{"compound": "cubic Y2O3", "system": "Mg_i", "method": "DD-RSH-CAM", "distance from the Mg atom to its nearest neighbour, O (charge +2) [Å]": 1.89, "distance from the Mg atom to its nearest neighbour, O (charge +1) [Å]": 1.87, "distance from the Mg atom to its nearest neighbour, O (charge 0) [Å]": 1.86}
{"compound": "ferroelectric LiNbO3", "space_group": "R3c", "system": "Mg on Li's site", "method": "HSE06", "distance from the Mg atom to its nearest neighbour, O (charge +1) [Å]": 2.05, "displacement of the Mg atom from the lattice site (charge +1) [Å]": 0.05, "distance from the Mg atom to its nearest neighbour, O (charge 0) [Å]": 2.04, "displacement of the Mg atom from the lattice site (charge 0) [Å]": 0.07}
{"compound": "m-HfO2", "system": "Mg_i", "method": "DD-RSH-CAM", "remark": "the guest may have taken a host atom's site; this charge state isn't settled", "distance from the Mg atom to its nearest neighbour, O (charge -2) [Å]": 1.92}
{"compound": "B-Ta2O5", "space_group": "#15", "system": "Mg_i", "method": "r2SCAN", "remark": "this charge state isn't settled", "distance from the Mg atom to its nearest neighbour, O (charge +1) [Å]": 1.94}